Simulation summary

Q: What does LDA give for In4S4TeSe [Imm2]?
A: The energy of mixing from In2S2Te and In2S2Se in the I41md structure is 0.959 meV/atom and the highest zone-centre vibration of the computed cell is 346.7 cm⁻¹.

Task: estimate the BEEF-vdW result for Ni3Al2Si [No. 123].
Answer: formation energy -0.57 eV/atom

Task: estimate the HSE06 result for Cd2MnTe3 [No. 186] (remark: not the ground state).
Answer: hole mass (harmonic mean over directions) 0.285 m_e and largest spin moment on one atom 4.684 μB

Q: What does r2SCAN give for SrAgLaIn [No. 99] (in the unit cell of SrMgLaIn)?
A: The mean distance to the nearest neighbour is 3.434 Å and the mean distance from the Ag site to its 14 nearest neighbours is 3.718 Å.

Q: What does r2SCAN give for TiNiGa [No. 189] ((10-10)-plane biaxial strain: -1%) (remark: without LO-TO splitting)?
A: The highest zone-center phonon is 278 cm-1.

Task: estimate the HSE06 result for CsCl-type CoSi [No. 221] (+6.75% shear, axes [001] and [110]).
Answer: theoretical band gap 0.00 eV

Task: estimate the r2SCAN result for WTlOI2Br2 [No. 12] (remark: doubtful: it includes the strain energy of another functional's geometry).
Answer: energy of mixing from WTlOBr4 and WTlOI4 in the C2/m structure 1.069 meV/atom

Q: What does PET-OMAD-S (machine-learned potential) give for LiCu2Si [No. 225] (20 GPa)?
A: The shear modulus (Hill average) is 78.40 GPa, the Young's modulus (Hill average) is 207.8 GPa, the elastic constant C11 is 238.7 GPa, the elastic constant C12 is 178.2 GPa, the elastic constant C44 is 145.1 GPa and the Poisson's ratio (Hill average) is 0.325.

Task: estimate the SG4 result for CoSn2 [I4/mcm] (+3% uniaxial strain along [110]).
Answer: density of states within about 0.2 eV of the Fermi level 0.489 states/eV per atom, energy relative to the unstrained cell 9.133 meV/atom and uniaxial stress, positive in tension 5.461 GPa

Q: What does B3PW91 give for ZnGaNO [No. 26]?
A: The theoretical band gap is 2.93 eV.

Q: What does PET-OMAD-S (machine-learned potential) give for InGa4As2N2Sb [No. 8]?
A: The bulk modulus is 81 GPa.

Task: estimate the vdW-DF2 result for CaIrCoSi2 [No. 119].
Answer: formation energy -0.69 eV/atom

Task: estimate the AM05 result for Au2AgGa2 [P-3m1].
Answer: bulk modulus 101 GPa

Q: What does PET-MAD-S 1.6 (machine-learned potential) give for LaAgSi [I41md]?
A: The lowest optical phonon at the zone centre (negative if imaginary) is 70.85 cm⁻¹.

Q: What does r2SCAN give for Ca2SnO4 [No. 55] (6 GPa)?
A: The lowest optical phonon at the zone centre (negative if imaginary) is 111.0 cm⁻¹, the mean electronic relative permittivity is 3.659 and the long-wavelength refractive index (mean over directions) is 1.913.

Task: estimate the r2SCAN result for Ca2ScAg3 [P4/mmm].
Answer: resistivity at 300 K 16.4 μΩ cm